Q: What does r2SCAN+rVV10 shifted to the HSE06 gap give for TeSe₂ (R3̄m, rhombohedral)?
A: The refractive index at 589 nm (across c) is 5.32 and the refractive index at 589 nm (along c) is 5.73.